Calculated properties

a-InGaZnO$_4$ model prepared by cooling at 270 K/ps, Zn atom (neighbours O at 1.91, 1.99 and 2.03 Å; H at 1.69 Å; nearest metal In at 3.05 Å; 1.69 Å from the defect) at an O vacancy holding two H (charge +2; as one H on metal and a hydroxyl; the missing O was bonded to 1 In, 1 Ga and 2 Zn; nearest metals Ga at 1.8 Å, Zn at 2.1 Å, In at 2.3 Å, Zn at 2.5 Å and Zn at 3.3 Å) | r2SCAN ΔSCF (remark: not checked against measurements; a learned potential made the glass; without the cell's charged background, about 0.2 eV higher per unit of positive charge) | core-level Zn 2p binding-energy shift (relative to its element's mean in the defect-free film) 0.31 eV